According to DFT-HSE06, the Sc_Hf–Nb_Hf pair in monoclinic HfO₂ (P2₁/c, monoclinic) (charge -1, spin 1/2, about C1 symmetry, nucleus: Sc with 7 O at 2.06 to 2.31 Å, part of the defect, 3.85 Å from the atom with the most spin) (remark: not checked against measurements) has a nuclear quadrupole coupling constant of ⁴⁵Sc of -8.51 MHz and an asymmetry of the EFG tensor of 0.88.